{"formula": "Sc3GaC", "sg": "P63/mmc", "case": "on the lattice of Sc3GaO", "xc": "DFT (PBEsol)", "remark": "doubtful", "density of states within about 0.2 eV of the Fermi energy [states/eV per atom]": 0.379}
{"formula": "MnCrNb2", "sg": "Fm-3m", "xc": "r2SCAN+rVV10", "density of states within about 0.2 eV of the Fermi energy [states/eV per atom]": 0.822}
{"formula": "Mg2GaSn", "sg": "I4/mmm", "xc": "SCAN+rVV10", "density of states within about 0.2 eV of the Fermi energy [states/eV per atom]": 0.391, "average v_F [10⁵ m/s]": 11.49}
{"formula": "PtIrPr", "sg": "Imma", "xc": "r2SCAN+SOC", "density of states within about 0.2 eV of the Fermi energy [states/eV per atom]": 0.789, "largest local magnetic moment (spin contribution) [Bohr magnetons]": 1.971, "largest orbital moment magnitude on any atom [Bohr magnetons]": 0.419}
{"formula": "Ga3Ca2Si", "sg": "Cm", "xc": "r2SCAN+D3(BJ)", "density of states within about 0.2 eV of the Fermi energy [states/eV per atom]": 0.349}
{"formula": "TaAl2C3", "sg": "P-3m1", "case": "biaxially strained by +2% in the (10-10) plane", "xc": "BEEF-vdW", "density of states within about 0.2 eV of the Fermi energy [states/eV per atom]": 0.294, "strain energy E_s [meV/atom]": 10.63, "direction-averaged in-plane stress σ_ip (positive for tension) [GPa]": 8.132}
{"formula": "Pt4Sb", "sg": "I4/m", "xc": "DFT (PBEsol)", "density of states within about 0.2 eV of the Fermi energy [states/eV per atom]": 0.928}
{"formula": "Zr2SSe2Te", "sg": "Cm", "case": "-0.5% uniaxial strain along [010]", "xc": "GAM", "density of states within about 0.2 eV of the Fermi energy [states/eV per atom]": 0.103}
{"formula": "Al2PdIr2FeTi2", "sg": "P-4m2", "xc": "WC", "density of states within about 0.2 eV of the Fermi energy [states/eV per atom]": 0.502, "spin polarisation of the electronic states near the Fermi level [%]": 37.66, "largest local magnetic moment (spin contribution) [Bohr magnetons]": 0.796}
{"formula": "CdPt2B", "sg": "P-3m1", "xc": "DFT (PBEsol)", "density of states within about 0.2 eV of the Fermi energy [states/eV per atom]": 0.226, "average v_F [10⁵ m/s]": 6.808, "direction-averaged ω_p [eV]": 5.165, "Drude ħω_p (ab-plane component) [eV]": 4.179, "intraband plasma energy for polarisation parallel to the c axis [eV]": 6.715, "direction-averaged ρλ [10⁻¹⁶ Ω m²]": 17.35}
{"formula": "PdTiGe", "sg": "P-62m", "xc": "DFT (LDA)", "density of states within about 0.2 eV of the Fermi energy [states/eV per atom]": 0.553}
{"formula": "TiSeTe", "sg": "P3m1", "case": "at the lattice parameters of MnSeTe", "xc": "MS2", "density of states within about 0.2 eV of the Fermi energy [states/eV per atom]": 0.382, "average v_F [10⁵ m/s]": 2.780}
{"formula": "SrZnInSi2", "sg": "Imm2", "xc": "WC", "density of states within about 0.2 eV of the Fermi energy [states/eV per atom]": 0.238}
{"formula": "AgZn4", "sg": "C2/m", "xc": "vdW-DF-cx", "density of states within about 0.2 eV of the Fermi energy [states/eV per atom]": 0.260, "direction-averaged ω_p [eV]": 8.495, "direction-averaged ρλ [10⁻¹⁶ Ω m²]": 9.329}
{"formula": "Pt2ZrSSe5", "sg": "P3m1", "case": "+0.75% uniaxial strain parallel to [0001]", "xc": "r2SCAN+D3(BJ)", "density of states within about 0.2 eV of the Fermi energy [states/eV per atom]": 0.097}
{"formula": "V3N", "sg": "P6322", "xc": "HSEsol", "density of states within about 0.2 eV of the Fermi energy [states/eV per atom]": 0.655}